Calculated properties

Formula	Symmetry	Case	Functional	Remark	Result	observed
Ca2NCl	R-3m	-2% uniaxial strain along [0001]	r2SCAN meta-GGA	-	calculated smallest direct gap 2.621 eV	-
YGaAl2N4	P-42m	-	GGA-PBEsol	-	calculated smallest direct gap 2.515 eV	-
SnZn₆O₈	Fm-3m, #225	-	PBE+U	without LO-TO splitting	highest zone-center phonon frequency 557 cm⁻¹	-
Zn₂HgCd₂S₅	Cm, #8	-	GGA-PBE	-	mean electron effective mass 0.11 electron masses	-
K2TaBiO6	P4/mmm	at 4 GPa	SCAN	doubtful	density of states within about 0.2 eV of the Fermi level 0.078 states/eV per atom	-
NiFe₇	P-6m2, #187	-3% uniaxial strain along [0001]	EAM (force field)	-	energy relative to the unstrained cell 3.332 meV/atom; uniaxial stress, positive in tension -3.555 GPa	-
Al₂CuNi	Cm, #8	on the lattice of AgCuAl2	RPBE	-	density of states within about 0.2 eV of the Fermi level 0.335 states/eV per atom; mean Fermi velocity 6.621 10⁵ m/s	-
Ge₂CO₆	C2, #5	-	PBE0@PBE	-	calculated smallest direct gap 6.121 eV	-
chalcopyrite ZnSiAs2	I-42d	-2% biaxial strain in the (001) plane	PBE0@PBE	-	calculated smallest direct gap 2.553 eV	unstrained ZnSiAs2 (I-42d): smallest direct gap 2.12 eV (300 K, reflectance spectra)
ZrTiO4	Cm	-0.8% uniaxial strain along [010]	PET-OMAD-S (machine-learned potential)	-	energy relative to the unstrained cell 0.487 meV/atom; uniaxial stress, positive in tension -1.418 GPa	-
Al₃Mn₆ZrAs₃	P-6m2, #187	-	PET-OMat-S (machine-learned potential)	-	lowest optical phonon at the zone centre (negative if imaginary) 105.2 cm⁻¹	-
Si2N2O	Cmc21	at 5 GPa	GGA-PBE	-	calculated band gap 5.26 eV	-
Zn2SSe	P3m1	-	GGA-PBE	without LO-TO splitting	highest zone-center phonon frequency 287 cm⁻¹	-
Mo₃WO₁₂	Pm, #6	-1.2% biaxial strain in the (001) plane	r2SCAN+rVV10	-	volume 12.2 Å³ per atom	-
δ′-niobium(III) nitride	-	-2% biaxial strain in the (10-10) plane	GGA-PBEsol	without LO-TO splitting	highest zone-center phonon frequency 699 cm⁻¹	-
Pb2SeTe	R-3m	-	GGA-PBE	-	volume 32.6 Å³ per atom	-